Computed values

HSE06 hybrid DFT gives half-Heusler LiInSn (F-43m) a calculated min. direct gap of 0.12 eV.
HSE06 hybrid DFT gives orthorhombic YMoO$_3$ (Pnma) a calculated min. direct gap of 2.67 eV.
HSE06 hybrid DFT predicts that Cs4SrBr6 (R-3c) has a calculated min. direct gap of 5.57 eV.
r2SCAN+U+rVV10 gives MnNbCl6 (P-31c) a calculated min. direct gap of 0.30 eV.